{"formula": "amorphous indium zinc oxide with an atomic In:Zn ratio of 1:5", "case": "Zn atom (bonded to 4 O; 3.35 Å from the defect) at interstitial H (charge -1; as H on metal; nearest metals Zn at 1.6 Å, Zn at 1.9 Å, Zn at 2.1 Å, Zn at 3.0 Å and Zn at 3.1 Å)", "xc": "r²SCAN", "remark": "such values missed their lab check; a learned potential made the glass; usually not the lowest form at this charge", "quadrupole coupling C_Q of ⁶⁷Zn [MHz]": -19.9, "field-gradient asymmetry η": 0.85}
{"formula": "amorphous gallium zinc oxide with an atomic Ga:Zn ratio of 1:2", "case": "Zn atom (bonded to 3 O and 1 H; to 4 O without the defect; 1.69 Å from the defect) at an O vacancy holding two H (charge +2; as one H on metal and a hydroxyl; the missing O was bonded to 4 Zn; nearest metals Zn at 1.8 Å, Zn at 1.9 Å, Zn at 2.1 Å, Zn at 2.4 Å and Zn at 3.4 Å)", "xc": "HSE06 on r2SCAN geometries", "remark": "such values missed their lab check; a learned potential made the glass", "quadrupole coupling C_Q of ⁶⁷Zn [MHz]": 17.0}